DFT results

Within ωB97X-D3(BJ), the product complex of the gas-phase reaction HfCp2Cl2 + Si(OSiH3)3 → HfCp2Cl + SiCl(OSiH3)3 (doublet; second reactant: a molecular model of an E′ centre, which is a threefold Si with an unpaired electron; surface modeled: silica) is found to have a Hf–Cl separation for the bond that undergoes scission in the reaction of 2.72 Å, a hafnium-chlorine bond order from Mayer analysis for the bond that the reaction breaks of 0.31, a Si-Cl bond distance (bond that forms during the reaction) of 2.10 Å and a Mayer bond order of the Si–Cl bond formed in the reaction of 0.97.